compound & symmetry & system & theory & energy given off on taking up O2 [eV per molecule] & mass that the first step takes up as O2 [%] \\
\hline
BaCd$_5$Zn$_2$ & Immm, no. 71 & species: O2 & r²SCAN & 8.97 & 0.8 \\
SrTl$_2$In & P4/mmm, no. 123 & species: O2 & r²SCAN & 9.22 & 1.3 \\